With OFR2, we obtain for In7Sn2 in P-31m a cell volume per atom of 26 Å³/atom.
With hybrid DFT (HSE06), we obtain for Ti4Co2Al5Ga in I4/mmm a cell volume per atom of 14 Å³/atom.
Calculations on CaMg2NAs in P4/mmm with N12-SX yield a cell volume per atom of 17 Å³/atom.
With hybrid DFT (HSE06), we obtain for FeAu2Sb in I4/mmm (remark: not the ground state; doubtful) a cell volume per atom of 19 Å³/atom.
With r2SCAN+D3(BJ), we obtain for InGaSe2 in R3m a cell volume per atom of 27 Å³/atom.
Calculations on AgNa2BiBr6 in R3 with DFT (r2SCAN) yield a cell volume per atom of 31 Å³/atom.
With rVV10, we obtain for HfZrS2Se2 in P2/m a cell volume per atom of 24 Å³/atom.
With AM05, we obtain for Pb3Ge2Sn in Imm2 a cell volume per atom of 34 Å³/atom.